{"formula": "CsCl-type LaIn", "xc": "r²SCAN", "intrinsic resistivity at 300 K [μΩ-cm]": 46.0}
{"formula": "CsRh2P2", "sg": "I4/mmm, No. 139", "xc": "r²SCAN", "intrinsic resistivity at 300 K [μΩ-cm]": 19.9}
{"formula": "C15 CaAl2", "sg": "Fd-3m, No. 227", "xc": "r²SCAN", "intrinsic resistivity at 300 K [μΩ-cm]": 10.1}
{"formula": "Lu2Ru", "sg": "I4/mmm, No. 139", "xc": "r²SCAN", "intrinsic resistivity at 300 K [μΩ-cm]": 14.4}
{"formula": "HfTaC2", "sg": "R-3m, No. 166", "xc": "PBEsol", "intrinsic resistivity at 300 K [μΩ-cm]": 14.4}
{"formula": "LaRu2Ge2", "sg": "I4/mmm, No. 139", "xc": "PBEsol", "intrinsic resistivity at 300 K [μΩ-cm]": 17.6}
{"formula": "Nb3Re", "sg": "Fm-3m, No. 225", "xc": "PBEsol", "intrinsic resistivity at 300 K [μΩ-cm]": 5.5}
{"formula": "Y3SnB", "sg": "Pm-3m, No. 221", "xc": "r²SCAN", "intrinsic resistivity at 300 K [μΩ-cm]": 74.6}
{"formula": "Ca3TlN", "sg": "Pm-3m, No. 221", "xc": "PBEsol", "intrinsic resistivity at 300 K [μΩ-cm]": 37.9}
{"formula": "ThGeSe", "sg": "I4/mmm, No. 139", "xc": "PBEsol", "intrinsic resistivity at 300 K [μΩ-cm]": 28.0}
{"formula": "YNiGa4", "sg": "Cmcm, No. 63", "xc": "r²SCAN", "intrinsic resistivity at 300 K [μΩ-cm]": 22.0}
{"formula": "Ni2PtGa3", "sg": "Cmmm, No. 65", "xc": "PBEsol", "intrinsic resistivity at 300 K [μΩ-cm]": 8.1}